Within DFT (PBEsol), Ti₂NbCo₄Al₅ (Pm, monoclinic) (-2.25% (100) biaxial strain, out-of-plane dimension fixed) is found to have an avg. NN distance r_NN of 2.499 Å, a minimum first-shell distance around Nb of 2.564 Å and a maximum first-shell bond length around niobium of 2.703 Å. Within DFT (PBEsol), ordered LaCl₁.₅Br₁.₅ (Pm, monoclinic) (under +1.8% shear between [010] and [001]) is found to have an avg. NN distance r_NN of 2.956 Å, a minimum first-shell distance around Br of 3.034 Å and a maximum first-shell bond length around bromine of 3.691 Å. Within DFT (PBE), SmTiO₂S (P4/mmm, tetragonal) (at the lattice parameters of LaTiO₂S) is found to have an avg. NN distance r_NN of 2.245 Å and a mean Sm-site bond distance (CN = 12) of 3.025 Å. An isolated sheet of BAs was studied in DFT (PBE), where its avg. NN distance r_NN equals 1.959 Å, its thickness d from the bottommost to the topmost atom equals 0.000 Å, its cell parameter a equals 3.393 Å and its mean As-site bond distance (CN = 3) equals 1.959 Å. Within DFT (PBEsol), ordered In₀.₁₂₅Ga₀.₁₂₅Al₀.₇₅N (Pm, monoclinic) (uniaxial [010] strain of +2.4%, laterally clamped) is found to have an avg. NN distance r_NN of 1.919 Å, a minimum first-shell distance around N of 1.847 Å and a maximum first-shell bond length around nitrogen of 2.151 Å. Sn2Si4C5Ge (Cm) (+6.75% shear strain between [010] and [100]) was studied in DFT (r2SCAN), where its avg. NN distance r_NN equals 1.959 Å, its minimum first-shell distance around C equals 1.853 Å and its maximum first-shell bond length around carbon equals 2.023 Å. AlSi₂TaO₈ (I4̄m2, tetragonal) (at the lattice parameters of ScSi₂TaO₈) was studied in DFT (LDA), where its avg. NN distance r_NN equals 1.706 Å and its mean Al-site bond distance (CN = 8) equals 2.137 Å. Within DFT (LDA), an isolated sheet of CoVS₂Br₂ is found to have an avg. NN distance r_NN of 2.304 Å, a thickness d from the bottommost to the topmost atom of 5.643 Å, a cell parameter a of 3.342 Å, a b of 4.437 Å and a mean V-site bond distance (CN = 6) of 2.391 Å.